Simulation summary

HSE06 hybrid DFT predicts that CaPbHfTiO<sub>6</sub> in #6 (under 6 GPa pressure) (remark: doubtful: the cells may differ in a second way, such as a distortion that only some of them made, so their differences needn't come from the stated change) has a calculated minimum direct band gap of 4.296 eV. HSEsol predicts that La<sub>2</sub>PbHfO<sub>6</sub> in #148 has a calculated minimum direct band gap of 3.729 eV. revPBE predicts that ordered LiTa<sub>0.5</sub>Nb<sub>0.5</sub>O<sub>3</sub> in #146 has a calculated minimum direct band gap of 3.583 eV. DFT (PBEsol) predicts that Ti<sub>4</sub>Pt<sub>3</sub>NiGe<sub>4</sub> in #160 (+1.5% equibiaxial strain in (0001)) has a calculated minimum direct band gap of 1.161 eV. HSE06 hybrid DFT gives Li4ZrTiSi2O10 in P4mm (-1.2% biaxial strain in the (001) plane) a calculated minimum direct band gap of 5.558 eV. DFT (PBE) predicts that ordered Sc<sub>0.5</sub>In<sub>0.25</sub>Al<sub>0.25</sub>N in #166 has a calculated minimum direct band gap of 2.112 eV. DFT (PBEsol) gives Ba<sub>3</sub>GeTe<sub>4</sub> in #221 a calculated minimum direct band gap of 1.033 eV. r²SCAN+rVV10 gives InScAsCl in #160 (under 2 GPa pressure) a calculated minimum direct band gap of 1.569 eV. HSEsol gives berthierite (FeSb<sub>2</sub>S<sub>4</sub>) a calculated minimum direct band gap of 1.927 eV. PBE+D3(BJ) predicts that ordered In<sub>0.75</sub>Ga<sub>0.25</sub>Se<sub>0.5</sub>S<sub>0.5</sub> in #156 has a calculated minimum direct band gap of 0.580 eV. PBEsol0 gives GaY<sub>2</sub>N<sub>3</sub> in #156 a calculated minimum direct band gap of 2.553 eV. PBE0 gives ordered Cd<sub>0.5</sub>Hg<sub>0.5</sub>S<sub>0.5</sub>Te<sub>0.5</sub> in #156 (under biaxial strain of -1.5% in the (0001) plane, other dimensions fixed) (remark: doubtful: the run may have ended in a false, metastable or unconverged electronic or spin state) a calculated minimum direct band gap of 0.682 eV.